Computed values

LDA on PBEsol geometries predicts that a-Co65Mo35 (melt-quenched, ferromagnetic initial moments) (remark: a learned potential made the glass) has a density of states at the Fermi level of 1.3 states/(eV atom). RPBE on rescaled r2SCAN geometries predicts that a free-standing (112) slab, 0.68 nm thick, of NbAs (niobium monoarsenide) in I41md, #109 (thickness: 6 atomic layers, termination: asymmetric (Nb on top), adsorbate: O (ordered, top side only), coverage: 3.2 atoms/nm²) (remark: functionals differ widely on its moments; another spin state competes) has a density of states at the Fermi level (per atom of the conductor) of 0.778 states/(eV atom).